| Crystal | System | Functional | Remark | Reverse barrier from an intermediate [eV] |
|---|---|---|---|---|
| H-precovered GaN(0001), reaction site excepted | reaction In(CH3)3(g) + NH2* → NH(In(CH3)2)* + CH4(g) (exchange with a surface group; the two bonds swap partners) at a surface Ga atom, fractional H surface coverage 0.75, Ga-H at a neighbouring site, slab supercell with 1.05 nm² surface area per side | ωB97M-V//r2SCAN+rVV10 | not checked against measurements; a higher saddle may lie on the way; the saddle covers only a later part of the step; the saddle covers only part of the step; the surface rearranged as it relaxed | 0.77 |